formula	symmetry	system	theory	surface energy σ [J m-2]
FeRu16Si15	Fm-3m	(1 0 0) facet	r²SCAN	2.4